We ran r2SCAN+U on Ni4Pt2O9 (P-3c1) and found that its enthalpy of formation is -0.92 eV atom⁻¹.
We ran r2SCAN on SrRhGe2 (Cmcm) and found that its enthalpy of formation is -0.70 eV atom⁻¹.
When KCdMnCl6 (C2/c) is calculated with r2SCAN+U+rVV10, the enthalpy of formation is -1.50 eV atom⁻¹.
We ran r2SCAN+rVV10 on CuTi2Te4 (Fd-3m) and found that its enthalpy of formation is -0.67 eV atom⁻¹.